Simulation summary

Q: What does DFT-r2SCAN give for NiAs-type CuSn ((0001) biaxial strain, ε = +1%)?
A: The density of electronic states g(E) within roughly 0.2 eV on either side of the Fermi level is 0.319 states/eV per atom, the average Fermi velocity is 11.95 10⁵ m/s, the strain energy is 2.070 meV/atom and the average in-plane normal stress (+ tensile, − compressive) is 1.728 GPa.

Task: estimate the DFT-r2SCAN result for AgLi3Si2O6 (P21).
Answer: mass density 3.546 g/cm³, mean nearest-neighbor separation 1.761 Å, unit cell dimension a 6.282 Å, length of lattice vector b 4.336 Å, lattice parameter c 9.661 Å and conventional unit-cell parameter β 91.47 °

Q: What does DFT-r2SCAN give for ordered In0.8Al0.2P0.6As0.4 (R3m)?
A: The enthalpy of formation is -0.42 eV per atom.

Task: estimate the HISS result for Sn2GeSi (I-42d).
Answer: atomic volume 27.4 Å3/atom

Q: What does WC give for NbGaO4 (I-4) (+2% [110] uniaxial strain)?
A: The strain energy is 0.448 meV/atom and the uniaxial stress (+ tensile, − compressive) is 0.301 GPa.

Task: estimate the rSCAN result for TiSi3C4 (P3m1).
Answer: electron effective mass 0.91 mₑ

Task: estimate the HSE06+D3 result for CBrN (Pmmn).
Answer: lowest zone-centre optic mode frequency (negative when imaginary) 18.62 1/cm

Task: estimate the PET-OMAD-S (machine-learned potential) result for ZnSr4 (I4/mmm) (remark: without LO-TO splitting).
Answer: highest phonon wavenumber at q = 0 (without LO–TO splitting) 113 1/cm

Q: What does PBEsol+SOC give for MnPbBr2I2 (C2/m)?
A: The hole effective mass (harmonic mean over directions) is 0.609 mₑ, the largest atomic spin magnetic moment is 4.371 μB and the largest orbital moment magnitude on any atom is 0.019 μB.

Task: estimate the DFT-PBEsol result for PdFeZr4 (P4/mmm).
Answer: C13 115.2 GPa, C33 160.3 GPa, C44 46.34 GPa, largest atomic spin magnetic moment 0.545 μB, VRH Poisson's ratio 0.359 and polycrystalline longitudinal sound velocity 4.816 km s⁻¹

Q: What does DFT-PBEsol give for Al3PdIr2Ti3 (P-62m)?
A: The density of electronic states g(E) within roughly 0.2 eV on either side of the Fermi level is 0.409 states/eV per atom, the Voigt–Reuss–Hill shear modulus is 83.67 GPa, the Young's modulus (Voigt–Reuss–Hill average) is 217.4 GPa, the C11 is 302.2 GPa, the C12 is 145.4 GPa and the C13 is 125.0 GPa.

Task: estimate the DFT-PBEsol result for Nb4C3 (I4/mmm) (using the W4C3 cell parameters).
Answer: ρab (phonon-limited, 300 K) 24.80 μΩ-cm, phonon-limited electrical resistivity ρc at 300 K 64.83 μΩ-cm, λep 0.582 and electronic mean free path ℓ at 300 K 5.334 nm

Q: What does MS2 give for SnLaC (P4/nmm)?
A: The atomic volume is 23.3 Å3/atom.

Task: estimate the DFT (LDA) result for SnTiBa2S6 (Fm-3m).
Answer: density of electronic states g(E) within roughly 0.2 eV on either side of the Fermi level 0.199 states/eV per atom, Voigt–Reuss–Hill shear modulus 36.95 GPa, Young's modulus (Voigt–Reuss–Hill average) 95.51 GPa, C11 131.1 GPa, C12 49.46 GPa and C44 34.58 GPa

Task: estimate the SCAN+rVV10 result for AuFe4Zr (F-43m).
Answer: enthalpy of formation -0.25 eV per atom

Task: estimate the DFT-r2SCAN result for Na2CsH2F (Immm).
Answer: atomic volume 18.6 Å3/atom